Simulation summary

Crystal; System; Method; Remark; Infrared intensity per cell for polarization perpendicular to the surface [km/mol]
(101) surface of α-cristobalite SiO2 with 4.9 Q³ silanols/nm²; band of the O-H stretch of OH bonded to Si and Zr (one mode per cell) at the reacting site before the step Zr-O-H* + Hf(NMe2)4 → Zr-O-Hf(NMe2)3* + HNMe2 (earlier: ZrCl4 binds at O-H and loses Cl as HCl, then H2O replaces the grafted group's Cl with OH, releasing HCl (three times)), lateral cell size 1.6 nm²; rev-vdW-DF2; not checked against measurements; 13